Calculated properties

crystal  symmetry  case  theory  remark  result
Ru_3 cluster on the bare buckled-dimer Ge(100) surface in its p(2×2) cell  -  putative ground state, reactive adsorption included  r2SCAN+rVV10  this method missed its lab check; an atom lies within the surface; may include a change of the surface itself; it reacts with the surface, and a lower structure may well be missing  binding energy per atom relative to isolated adatoms (positive = bound) 1.68 eV
layer of adsorbed NH3 on the Al-terminated γ-TiAl(110) slab  -  simulation cell of 1.37 nm² in the surface plane  rev-vdW-DF2  not checked against measurements; the program warned about an electronic state  adsorption energy per adsorbate averaged over the adlayer, 6.6 per square nanometre, negative if bound -0.45 eV
a-InGaZnO4 (low density, 4.75 g/cc)  -  In atom (neighbours O at 2.03, 2.10, 2.15 and 2.23 Å; H at 1.83 Å; nearest metal Ga at 2.96 Å; 1.83 Å from the defect) at an O vacancy holding one H (charge +1; as H on metal; the missing O was bonded to 3 In; nearest metals In at 1.9 Å, In at 2.1 Å, In at 2.1 Å, Zn at 3.2 Å and Zn at 3.4 Å)  LAK ΔSCF on r2SCAN geometries  not checked against measurements; a learned potential made the glass; without the cell's charged background, about 0.2 eV higher per unit of positive charge  In 3d chemical shift in binding energy, referenced to the average of all In sites in the defect-free film -0.07 eV
hexagonal MgAuGa  P-62m, hexagonal  geometry optimized at the r²SCAN level  r2SCAN with spin–orbit coupling  -  Fermi velocity averaged over the Fermi surface 9.73 ×10⁵ m/s
Br atom adsorbed on Mo(110) at a Br precoverage of 3.6 nm⁻²  -  simulation cell of 1.12 nm² in the surface plane  rev-vdW-DF2  -  adsorbate net charge from Bader charge analysis -0.51 e; adsorption-induced work function shift Δφ -0.01 eV; highest harmonic vibrational frequency of the adsorbate 160 1/cm
α-cristobalite SiO2(101) with 4.9 single Si-OH groups per nm²  -  reaction O-MoOCl3* + H2O + H2O → O-MoOCl2(OH)* + HCl + H2O (co-reactant's ligand exchange; following O-H* + MoOCl4 → O-MoOCl3* + HCl; the grafted Mo is bonded to one O of the surface), 1.63 nm² slab cell  RPBE//r2SCAN+rVV10  not checked against measurements  ΔE_coads, both molecules before reaction, negative means bound -0.67 eV; reaction energy ΔE, separated reactants → separated products 0.07 eV; reaction energy from separated reactants to separated products, best site found -0.01 eV
β-gallium sesquioxide  -  O(i), defect charge of -2  r²SCAN  -  mean Bader charge on 2 Ga atoms at 3.0 Å from the defect centre 1.98 e; mean Bader charge on 2 O atoms at 3.4 Å from the defect centre -1.31 e; mean Bader charge on 2 O atoms at 4.1 Å from the defect centre -1.31 e
isolated Ge⁰–Re⁰ atom pair  -  zero of energy at infinitely separated atoms, lowest electronic state obtained  scalar-relativistic PBE0  not checked against measurements  potential energy of interaction with the atoms 0.8 Å apart 475.3 eV; potential energy of interaction with the atoms 0.9 Å apart 288.8 eV
reaction Al(dmap)Cl* → Al(dmap)* + Cl* on Al-terminated θ-CuAl2(001)  -  dmap: 1-dimethylamino-2-propoxide  optB88-vdW//rev-vdW-DF2  the same calculation in rev-vdW-DF2 missed its lab check; the surface itself rearranges; an earlier saddle may be higher  energy barrier for the surface reaction from the adsorbed initial state 0.44 eV
Rh adatom bearing a cyclic CH2CH2CHCHCH2CHCHCH ligand on Rh(111)  -  -  rev-vdW-DF2  -  adsorbate net charge from Bader charge analysis 0.35 e; work function change upon adsorption at one adsorbate per 1.01 nm² -1.34 eV; highest harmonic vibrational frequency of the adsorbate 3055 1/cm
Te_Ga in free-standing monolayer GaTe  -  -  HSE  such values missed their lab check  (0/1+) donor level above the valence band 0.42 eV; (0/1+) donor level below the conduction band 1.76 eV; ε(+1/0) vs. vacuum -5.31 eV; (1-/0) acceptor level above the valence band 1.08 eV; (1-/0) acceptor level below the conduction band 1.09 eV; ε(0/-1) vs. vacuum -4.65 eV
gas-phase dissociative electron attachment e⁻ + CH2FCH=CH2 → allyl⁻ + F  -  parent molecule: 3-fluoropropene, allyl: allyl radical  B2GP-PLYP-D3(BJ)//ωB97X-D3(BJ)  not checked against measurements  thermochemical onset at 0 K 3.62 eV
beta-trisilicon tetranitride  P6_3/m, hexagonal  N(Si), μ_tot(q = -3) = 0 μB, μ_tot(q = -4) = 1 μB, q = -3 in a metastable atomic configuration  DD-r2SCAN  a lower electronic state was found; one charge is never the lowest (negative U); the same atoms are lower as another defect; an unsure charge correction; such values missed their lab check  Franck-Condon photoionization energy for electron release from charge -4 3.71 eV; E_em for hole capture at q = -4 (vertical, if radiative) 3.24 eV
bare TiN(100)  -  (2,4-dimethylpentadienyl)(ethylcyclopentadienyl)ruthenium adsorbed on a full inhibitor layer of acetylacetone (enol) (bound by Hacac → C5H7O2* + ½ H2; 3.4 per nm²), 1.78 nm² cell  optB88-vdW//r2SCAN+rVV10  not checked against measurements; its electronic state is in doubt  adsorption energy for molecular (undissociated) adsorption, negative if favourable -0.76 eV
isolated Ag⁰–Ir⁰ atom pair  -  lowest-lying state found, taken as positive with the positive pole at Ir  scalar-relativistic r2SCAN  -  electric dipole moment at an internuclear distance of 1.5 Å 0.36 D; electric dipole moment at an internuclear distance of 1.6 Å -0.07 D; electric dipole moment at an internuclear distance of 1.8 Å -0.84 D; electric dipole moment at an internuclear distance of 2 Å -0.94 D; electric dipole moment at an internuclear distance of 2.2 Å -1.27 D; electric dipole moment at an internuclear distance of 2.4 Å -1.56 D
monoclinic zirconium(IV) oxide  P2_1/c, monoclinic  F(O)-V(O) associate, charge -1, on the O site with 4 Zr at 2.15 to 2.27 Å and the O site with 3 Zr at 2.05 to 2.16 Å, atom: Zr with 5 O at 2.10 to 2.25 Å and 1 F at 2.23 Å, 2.0 Å from the defect  HSE06 ΔSCF on r2SCAN geometries  such values missed their lab check, which had only other elements  binding-energy shift of the Zr 3d photoemission peak from its position in the defect-free material -3.02 eV
gaseous SiCl3(StBu)  -  name: (tert-butanethiolato)trichlorosilane  ωB97M-V//ωB97X-D3(BJ)  not checked against measurements  vertical ionisation energy (VIE) 9.42 eV; adiabatic ionization energy 9.01 eV; adiabatic electron affinity (anion is a weakly bound complex of fragments) 1.10 eV; E(neutral) − E(anion) at the optimised anion geometry (weakly bound fragments) 3.54 eV
the aqueous equilibrium [Ge(H3SiO4)(OH)3] + H2O ⇌ [Ge(H3SiO4)(OH)4]⁻ + H⁺  -  ligand, in any protonation state: silicate  ωB97M-V/SMD//B3LYP-D4 with 12 explicit outer waters plus a DLPNO-CCSD(T) correction found without them  the same calculation in ωB97M-V/SMD missed its lab check; the method's mean absolute error on like measurements is 1.9 log units  negative base-10 logarithm of the acid dissociation constant at 25 °C 11.0
isolated Ta⁰–Re⁰ atom pair  -  zero of energy at infinitely separated atoms, lowest electronic state obtained  scalar-relativistic r2SCAN  not checked against measurements  potential energy of interaction with the atoms 1 Å apart 262.6 eV
2H-WS2 (P63/mmc) with Ta on 4.17% of the W sites (7.7×10²⁰ cm⁻³)  -  bulk layered crystal, periodic array of neutral dopants, at the undoped r2SCAN+rVV10 lattice, no spin-orbit coupling  r2SCAN on r2SCAN+rVV10 geometries  not checked against measurements  impurity potential seen by holes 0.67 eV from E_V at a crystal momentum transfer of 0.66 Å⁻¹ (rms matrix element × V_cell) 88 eV Å³
cubic aluminium arsenide  -  Mo(Al), RTA at 300 K, q = +1, S = 2/2, n_def = 1×10²⁰ cm⁻³, without phonon–carrier scattering  r2SCAN + T-matrix and Boltzmann transport  this method missed its lab check on dopants that give free carriers; the defect's scattering is probably a little low; leaves out scattering by the defect's spin or reorientation  frequency at which the cumulative κ_L reaches 50% of its total 1.7 THz; MFP below which phonons contribute 50% of the lattice thermal conductivity 230 nm
interstitial hydrogen in amorphous indium gallium oxide (In:Ga = 1:1)  -  realization no. 1 of the 180-atom cell, electron chemical potential at the CBM, atomic reference ½H2  HSE06 (relaxed in HSE06)  a learned potential made the glass; not checked against measurements  min. E_f over sites (charge state +1) -1.09 eV; ΔE_f(q = -1) at the lowest-energy site, with q = -1 limited to the hydride 0.78 eV
bare m-HfO2(-111) surface  -  surface O atom (bonded to Hf, and to W of the adsorbate; 0.6 Å above the adsorbate-free surface's top heavy atom) beside reacted WF6 (split into F5W (on Hf and O) and F (on Hf)), surface coverage 0.76 nm⁻²  r2SCAN+rVV10  other products may be lower  length of the O–Hf bond 2.11 Å; O–W bond length to the adsorbate 1.80 Å
bare Ru(0001) surface  -  reaction Hf(NMe2)4 → Hf(NMe2)3* + NMe2* (Hf(NMe2)4 = tetrakis(dimethylamido)hafnium) at a full inhibitor layer of N,N-dimethylaniline (bound by PhNMe2 → C8H10N* + ½ H2; 1.9 per nm²), supercell area 1.57 nm², p_gas = 10 Pa  transition-state theory on rev-vdW-DF2//r2SCAN+rVV10  not checked against measurements; from a constrained structure, not a true saddle; the inhibitors move aside, over an unknown barrier; with estimated vibrations  log10 k_fwd (k_fwd in s⁻¹, adsorbed reactant) at 250 °C -12.0